compound; space group; case; method; remark; result
FeIr₃; Pm3̄m; -; rev-vdW-DF2; -; "density of states N(E) averaged over approximately EF ± 0.4 eV 1.300 states/eV per atom; near-EF spin polarization 17.74 %; maximum site-projected spin moment 2.574 μ_B"
CaCu₆Ge₂; P4/mmm; -; DFT (LDA); -; density of states N(E) averaged over approximately EF ± 0.4 eV 0.308 states/eV per atom
AuBr₂Se₆; P1̄; neutral Au interstitial, supercell of 27 atoms; DFT-r2SCAN; doubtful: the average over energy may be far from the value at the Fermi level itself, and can even change the other way; density of states N(E) averaged over approximately EF ± 0.4 eV 0.243 states/eV per atom
AlAu₂Zr; Fm3̄m; -; BLYP; -; density of states N(E) averaged over approximately EF ± 0.4 eV 0.360 states/eV per atom
La₂MgSi₃Zn₄; C222; -; DFT-HSE06; -; density of states N(E) averaged over approximately EF ± 0.4 eV 0.240 states/eV per atom
Al₅Co₆Nb; Cmmm; -; DFT-HSE06; -; "density of states N(E) averaged over approximately EF ± 0.4 eV 0.322 states/eV per atom; near-EF spin polarization 6.02 %; maximum site-projected spin moment 0.991 μ_B"
delta-tungsten monocarbide; -; vanadium atom occupying a W lattice site, substitution level 1/18; vdW-DF2; -; density of states N(E) averaged over approximately EF ± 0.4 eV 0.212 states/eV per atom
Co₂SiZn; Fm3̄m; Ni atom occupying a Si lattice site, substitution level 1/8; DFT-PBEsol; doubtful: the average over energy may be far from the value at the Fermi level itself, and can even change the other way; density of states N(E) averaged over approximately EF ± 0.4 eV 0.633 states/eV per atom